Q: What does HSE06 hybrid DFT give for a (100)-oriented surface of intermetallic RhCu$_{3}$ [I4/mmm] (5.5 Å thick)?
A: The work function φ is 4.52 eV.

Q: What does r2SCAN meta-GGA give for a (11$\bar{2}$0)-oriented surface of HfTaVC$_{2}$ (hafnium tantalum vanadium carbide) [R3m] (7.8 Å thick)?
A: The work function φ is 3.25 eV.

Q: What does r2SCAN+SOC give for a (101)-oriented surface of Ta$_{5}$Cu$_{4}$Ge$_{4}$ (tantalum copper germanide) [I4/m] (3.4 Å thick)?
A: The work function φ is 4.30 eV.

Q: What does DFT (PBEsol) give for the (010) surface of Hf3ZrC2N2 [C2/m] (8.1 Å film)?
A: The work function φ is 3.25 eV.

Task: estimate the r2SCAN+rVV10 result for the (101) surface of Y6In3O2 [I4/mmm] (9.1 Å film).
Answer: work function φ 2.76 eV

Q: What does DFT (PBEsol) give for the (110) surface of Hf8C2N3 [C2/m] (11.0 Å film)?
A: The work function φ is 3.15 eV.

Q: What does r2SCAN+rVV10 give for a (001)-oriented surface of Ni$_{8}$Sn$_{2}$Sb (nickel tin antimonide) [Immm] (5.5 Å thick)?
A: The work function φ is 4.62 eV.

Task: estimate the DFT (PBEsol) result for a (100)-oriented surface of intermetallic SrAg$_{5}$In [I$\bar{4}$m2] (7.2 Å thick).
Answer: work function φ 4.06 eV